With PBEsol+SOC, we obtain for the trigonal Al2Ge2Nd(11-20) surface in No. 164 (slab thickness = 4.2 Å) a specific surface energy of 1.0 J m-2.
With optB88-vdW, we obtain for the (11-20) surface of Pt2CuZn in R-3m (5.5 Å film) (remark: doubtful: it includes the strain energy of another functional's geometry) a specific surface energy of 1.8 J m-2.
With r2SCAN+rVV10, we obtain for the (0001) surface of Fe2Ni7 in P-31m (12.0 Å film) (remark: doubtful: it includes the strain energy of another functional's geometry) a specific surface energy of 2.3 J m-2.
With PET-OMat-S (machine-learned potential), we obtain for the hexagonal Al5Mn(10-10) surface in No. 189 (slab thickness = 16.2 Å) a specific surface energy of 1.2 J m-2.
Calculations on the rhombohedral AsGa2N(11-20) surface in No. 160 (slab thickness = 7.2 Å) with DFT-r2SCAN yield a specific surface energy of 0.3 J m-2.
Calculations on the hexagonal AlHfNiPd(10-10) surface in No. 186 (slab thickness = 10.8 Å) with r2SCAN+rVV10 yield a specific surface energy of 2.7 J m-2.
Calculations on the tetragonal Ag4As2Ba(001) surface in No. 136 (slab thickness = 8.6 Å) with vdW-DF2 (remark: doubtful: it includes the strain energy of another functional's geometry) yield a specific surface energy of 0.6 J m-2.
With DFT-HSE06, we obtain for the hexagonal Co3Rh(0001) surface in No. 194 (slab thickness = 4.1 Å) (remark: doubtful: it includes the strain energy of another functional's geometry) a specific surface energy of 1.4 J m-2.
Calculations on the (100) surface of CaPbO3 in Pnma (5.9 Å film) with DFT-PBEsol yield a specific surface energy of 1.0 J m-2.
With r2SCAN+D3(BJ)-ATM, we obtain for the tetragonal Se4Ti5(101) surface in No. 87 (slab thickness = 6.5 Å) a specific surface energy of 1.6 J m-2.
Calculations on the (100) surface of RhCo2Ni in I4/mmm (3.6 Å film) with vdW-DF2 (remark: doubtful: it includes the strain energy of another functional's geometry) yield a specific surface energy of 1.7 J m-2.
Calculations on the tetragonal Ag3Pt2(101) surface in No. 139 (slab thickness = 8.3 Å) with HISS (remark: doubtful: it includes the strain energy of another functional's geometry) yield a specific surface energy of 1.2 J m-2.
Calculations on the (001) surface of TaV2Si6 in C222 (6.4 Å film) with DFT-HSE06 (remark: doubtful: it includes the strain energy of another functional's geometry) yield a specific surface energy of 2.4 J m-2.
Calculations on the orthorhombic Al5Co6Ge(010) surface in No. 65 (slab thickness = 12.0 Å) with DFT-PBEsol yield a specific surface energy of 2.1 J m-2.
With HSEsol, we obtain for the rhombohedral Ni2Sn3(10-11) surface in No. 167 (slab thickness = 10.5 Å) (remark: doubtful: it includes the strain energy of another functional's geometry) a specific surface energy of 1.2 J m-2.
Calculations on the tetragonal Ge3Ti4W(101) surface in No. 140 (slab thickness = 11.3 Å) with DFT-PBEsol yield a specific surface energy of 2.1 J m-2.
With DFT-PBEsol, we obtain for the (100) surface of Pt4Cu5 in I4/mmm (7.9 Å film) a specific surface energy of 2.1 J m-2.
With DFT-HSE06, we obtain for the rhombohedral MgSrZn2(11-20) surface in No. 166 (slab thickness = 6.9 Å) (remark: doubtful: it includes the strain energy of another functional's geometry) a specific surface energy of 0.7 J m-2.
Calculations on the monoclinic AgCrSrTe3(010) surface in No. 11 (slab thickness = 8.4 Å) with DFT-PBEsol yield a specific surface energy of 0.6 J m-2.
With DFT-HSE06, we obtain for the (100) surface of Hg2ZnSTe2 in I-4m2 (10.9 Å film) (remark: doubtful: it includes the strain energy of another functional's geometry) a specific surface energy of 0.2 J m-2.
With DFT-r2SCAN, we obtain for the tetragonal As2CsRu2(101) surface in No. 139 (slab thickness = 11.6 Å) a specific surface energy of 1.1 J m-2.
With DFT-PBEsol, we obtain for the orthorhombic Al3GaInP5(100) surface in No. 44 (slab thickness = 7.8 Å) a specific surface energy of 0.9 J m-2.
With DFT-r2SCAN, we obtain for the orthorhombic CsI5Rb4(001) surface in No. 71 (slab thickness = 13.0 Å) a specific surface energy of 0.2 J m-2.
Calculations on the (110) surface of FeNi5 in Pmmm (6.0 Å film) with PET-OMat-S (machine-learned potential) yield a specific surface energy of 2.1 J m-2.
Calculations on the (100) surface of CdSe in Pmmn (6.5 Å film) with DFT-r2SCAN yield a specific surface energy of 0.3 J m-2.
With DFT-PBEsol, we obtain for the (110) surface of In2SnSe in I-42d (6.7 Å film) a specific surface energy of 0.4 J m-2.
With PBEsol+D3(BJ), we obtain for the orthorhombic Cs2Se(010) surface in No. 43 (slab thickness = 14.4 Å) (remark: doubtful: it includes the strain energy of another functional's geometry) a specific surface energy of 0.2 J m-2.
With DFT-PBEsol, we obtain for the monoclinic Co4Ni(100) surface in No. 12 (slab thickness = 7.1 Å) a specific surface energy of 2.8 J m-2.
With OFR2, we obtain for the trigonal RhRu2(10-11) surface in No. 164 (slab thickness = 9.2 Å) (remark: doubtful: it includes the strain energy of another functional's geometry) a specific surface energy of 3.1 J m-2.
With DFT-r2SCAN, we obtain for the tetragonal CaLaZn(100) surface in No. 107 (slab thickness = 7.2 Å) a specific surface energy of 0.9 J m-2.
With DFT (LDA), we obtain for the monoclinic In2S3(100) surface in No. 11 (slab thickness = 12.4 Å) (remark: doubtful: it includes the strain energy of another functional's geometry) a specific surface energy of 0.6 J m-2.
With DFT-PBEsol, we obtain for the monoclinic Hf2IrPd(001) surface in No. 12 (slab thickness = 13.3 Å) a specific surface energy of 2.1 J m-2.